{"formula": "monoclinic C8H10", "sg": "P21/c, #14", "case": "at 1 GPa", "xc": "r²SCAN+D3(BJ)", "mean electron effective mass [electron masses]": 1.89}
{"formula": "HfSn3S7Se", "sg": "R3m", "case": "-2.4% biaxial strain in the (0001) plane", "xc": "HSE", "mean electron effective mass [electron masses]": 0.38}
{"formula": "tetragonal GeO8Zr3", "sg": "I-42m, #121", "case": "at 4.5 GPa", "xc": "r²SCAN", "mean electron effective mass [electron masses]": 1.26}
{"formula": "Cu2GaAlO4", "sg": "P-3m1", "case": "-0.8% biaxial strain in the (0001) plane", "xc": "r²SCAN", "mean electron effective mass [electron masses]": 0.56}
{"formula": "MgCd2Te3", "sg": "C2", "case": "+1.5% shear strain between [100] and [010]", "xc": "GGA-PBEsol", "mean electron effective mass [electron masses]": 0.07}
{"formula": "trigonal GaHSiSr", "sg": "P3m1, #156", "xc": "HSE", "mean electron effective mass [electron masses]": 0.27}
{"formula": "monoclinic BaMg2O7Si2", "sg": "C2/c, #15", "case": "under uniaxial strain of +2% in the [100] direction, other dimensions fixed", "xc": "GGA-PBEsol", "mean electron effective mass [electron masses]": 0.42}
{"formula": "cubic FeLiNbSn", "sg": "F-43m, #216", "xc": "optB86b-vdW", "mean electron effective mass [electron masses]": 0.41}
{"formula": "hexagonal BN", "sg": "P-6m2, #187", "case": "+3% uniaxial strain parallel to [1-100]", "xc": "DFT-LDA", "mean electron effective mass [electron masses]": 0.74}
{"formula": "monoclinic As5B6Sb", "sg": "Cm, #8", "case": "(001) in-plane biaxial strain of -2%", "xc": "GLLB-SC", "mean electron effective mass [electron masses]": 0.30}
{"formula": "hexagonal BI3", "sg": "P63/m, #176", "case": "at 4 GPa", "xc": "DFT-LDA", "mean electron effective mass [electron masses]": 0.69}
{"formula": "LuScGa2O6", "sg": "P-3", "xc": "GGA-PBEsol", "mean electron effective mass [electron masses]": 0.38}
{"formula": "monoclinic C2H6Zn", "sg": "P21/c, #14", "case": "at 0.5 GPa", "xc": "r²SCAN+D3(BJ)", "mean electron effective mass [electron masses]": 0.90}
{"formula": "Cs6H4ClF", "sg": "C2/m", "xc": "HSE", "mean electron effective mass [electron masses]": 0.54}
{"formula": "monoclinic C18H10Cl2P2", "sg": "P21/c, #14", "xc": "rVV10", "mean electron effective mass [electron masses]": 2.83}
{"formula": "SrGe2I6", "sg": "C2/m", "case": "+1% biaxial strain in the (001) plane", "xc": "rev-vdW-DF2", "mean electron effective mass [electron masses]": 0.49}
{"formula": "monoclinic CK2O3", "sg": "P21/m, #11", "case": "constrained to the Ag2CO3 lattice", "xc": "GGA-PBEsol", "mean electron effective mass [electron masses]": 0.85}
{"formula": "triclinic ordered Hf0.125Ti0.875O2", "sg": "P1, #1", "case": "-1% uniaxial strain parallel to [001]", "xc": "GGA-PBEsol", "mean electron effective mass [electron masses]": 1.43}
{"formula": "Mg3HgZnSe5", "sg": "R3m", "xc": "vdW-DF-C09", "mean electron effective mass [electron masses]": 0.11}
{"formula": "tetragonal At2Cl2Cs2Sn", "sg": "I4/mmm, #139", "case": "at 2 GPa", "xc": "HSE", "mean electron effective mass [electron masses]": 0.25}
{"formula": "monoclinic CdHgMg4S6", "sg": "P2/m, #10", "xc": "optB88-vdW", "mean electron effective mass [electron masses]": 0.27}
{"formula": "hexagonal CN2Zn", "sg": "P63/mmc, #194", "xc": "DFT-LDA", "mean electron effective mass [electron masses]": 0.46}
{"formula": "monoclinic AsK3P2", "sg": "C2/c, #15", "xc": "SCAN", "mean electron effective mass [electron masses]": 1.98}
{"formula": "Mg2TiO4", "sg": "P-3m1", "xc": "GGA-PBEsol", "remark": "doubtful", "mean electron effective mass [electron masses]": 0.84}
{"formula": "monoclinic C5OsSe5", "sg": "C2/c, #15", "xc": "rVV10", "mean electron effective mass [electron masses]": 1.79}
{"formula": "triclinic C12H10I2ZnN2O4", "sg": "P-1, #2", "xc": "vdW-DF3-opt1", "mean electron effective mass [electron masses]": 2.63}
{"formula": "tetragonal MoS4Sr", "sg": "I41/amd, #141", "case": "(001) in-plane biaxial strain of +4.5%", "xc": "vdW-DF-cx", "mean electron effective mass [electron masses]": 0.62}
{"formula": "monoclinic C22H14N2O2S", "sg": "C2/c, #15", "case": "(100) in-plane biaxial strain of +1.6%", "xc": "rVV10", "remark": "doubtful", "mean electron effective mass [electron masses]": 4.23}
{"formula": "orthorhombic As2B5PSb2", "sg": "Imm2, #44", "xc": "GGA-PBEsol", "remark": "doubtful: the gap is so narrow that the bands may be inverted", "mean electron effective mass [electron masses]": 0.33}
{"formula": "Li2MgI4", "sg": "Cmmm", "xc": "DFT-LDA", "mean electron effective mass [electron masses]": 0.40}
{"formula": "TiS2", "sg": "P63mc", "xc": "SCAN", "remark": "doubtful: the gap is so narrow that the bands may be inverted", "mean electron effective mass [electron masses]": 0.81, "measured": "TiS2 (C6 (CdI2 type), P-3m1): electron mass = 1.5 m_e (9e+20 carriers per cm³, 298 K, n-type, slightly Ti-rich)"}
{"formula": "K2Pb2AsP", "sg": "R3m", "xc": "r²SCAN", "mean electron effective mass [electron masses]": 0.22}